Simulation summary

According to GGA-PBE, rhombohedral Ni2PtFe (R-3m) (ε_[0001] = +1%, uniaxial) has a calculated band gap of 0.00 eV. According to LDA (VWN), monoclinic Ru5W2Ta3 (P2/m) (at 8 GPa) has a calculated band gap of 0.00 eV.